crystal & space group & system & method & remark & electron effective mass m* [mₑ] \\
\hline
Mn$_2$P$_2$O$_7$ & #14 & - & DFT-LDA & not the ground state & 2.92 \\
MgS & P63mc & -1% biaxial strain in the (0001) plane & DFT-LDA & - & 0.25 \\